Computed values

Crystal; Space group; Case; Functional; Remark; Result; experimental value
Sc₃Cu₃Zn; Cmcm; -; r²SCAN; -; enthalpy of formation -0.25 eV atom⁻¹; -
Cu₂MoO₄; Fddd; (113) surface plane; r2SCAN+U; perhaps lowered by a distortion; γ_surf 0.23 J/m^2; -
MgHgSn₂As₄; I-4; -; r2SCAN+rVV10; -; enthalpy of formation -0.22 eV atom⁻¹; -
PbBi₄Te₇; P-3m1; -; HSE; -; computed E_g 0.74 eV; band gap 0.2 eV
Fe5Ga3Ge2; P4/mmm; double counting: fixed, bands: r2scan, kelvin: 600, wavelength: 5000; r2SCAN+DMFT at 600 K with a fixed double counting, paramagnetic, from the conductivity under 0.5 eV; -; DMFT plasma frequency from the optical conductivity below 0.5 eV 4.01 eV; -
LiV₄O₅F₇; P1; -; r2SCAN+U; -; atomic volume 11.4 Å³/atom; -
Bi2Al4O9; Pbam; (001) surface; r²SCAN; -; γ_surf 0.89 J/m^2; -
Ra3Sc2O5I2; I4/mmm; -; HSE06+D3; -; computed E_g 4.71 eV; -
carlfriesite (CaTe₃O₈); -; temperature: 300; HSE; -; "highest principal lattice thermal conductivity at 300 K from the Peierls–Boltzmann equation with the HSE06 hybrid functional 6.02 W/m·K; HSE06-BTE average κ_lat at 300 K with no isotope scattering 4.11 W/m·K; four-phonon scattering fraction for heat-carrying phonons at 300 K (BTE, HSE06) 4.1 %; κ-weighted median phonon MFP (HSE06, BTE, 300 K) 31.2 nm; κ_lat (a axis, 300 K, HSE06 BTE) 3.58 W/m·K; κ_lat along the b axis at 300 K from the phonon Boltzmann equation in HSE06 2.63 W/m·K"; -
Cu4MnTe4; I-42m; -; r²SCAN; -; "max. atomic moment 4.02 μ_B; μ_0M_s 0.20 T; magnitude of the spin polarization at the Fermi level 31 %; min(E_non-FM) − E_FM 31 meV per magnetic atom"; -
Ni₆GaAs; P4/mmm; -; r²SCAN; the magnetic order is undecided; total magnetic moment per atom 0.06 μB/atom; -
NaSn5; P-421m; -; r²SCAN; -; atomic volume 30.1 Å³/atom; -